{"compound": "orthorhombic TiSi2C3", "space_group": "Pmm2, orthorhombic", "method": "PET-OMAD-S (machine-learned potential)", "formation energy [eV per atom]": -0.1}